DFT results

compound; case; functional; result
otherwise passivated Si(001)-(2×1):Cl surface; reaction BCl3(g) → BCl2* + Cl* (dissociative adsorption) at the two atoms of one dimer (bare Si and bare Si), computational cell spanning 2.36 nm^2; r2SCAN+rVV10; "zero-point correction to the activation barrier (from the adsorbed state) -0.02 eV; zero-point correction to the transition-state energy (relative to the separated reactants) -0.01 eV; zero-point correction to the adsorption energy before reaction 0.01 eV; zero-point correction to the reaction energy (from the separated reactants to the product) 0.04 eV"
hydroxylated α-quartz SiO2(0001) (9.7 geminal silanols/nm²); "etch step (*O)SiCl3 + HF(g) → *OH + SiCl3F(g) (HF breaking the last Si-O back bond; once the site has reacted with 1 HCl), lateral cell size: 1.44 nm²"; r2SCAN+rVV10; "zero-point correction to the activation barrier (from the adsorbed state) -0.09 eV; zero-point correction to the transition-state energy (relative to the separated reactants) -0.01 eV; zero-point correction to the adsorption energy before reaction 0.08 eV; zero-point correction to the reaction energy (from the separated reactants to the separated products) 0.08 eV"